DFT results

SnGeSb4Te8 (Cm), atomically thin sheet, 1 layer by PBE+D3(BJ) → mean distance to the nearest neighbour 2.970 Å, height between the outermost atoms 11.23 Å, lattice constant a 4.243 Å, lattice constant b 7.356 Å